wurtzite GaN (P63mc), Be on Ga's site next to Mn on Ga's site, charge -1, spin 2, about Cs symmetry, nucleus: Ga with 4 N at 1.92 to 1.96 Å, 3.23 Å from the atom with the most spin, mean of 2 alike / DD-PBE0 on HSE06 geometries / quadrupole coupling eQVzz/h of ⁶⁹Ga -5.74 MHz / net spin on the atom (in its Voronoi cell) 0.009 electrons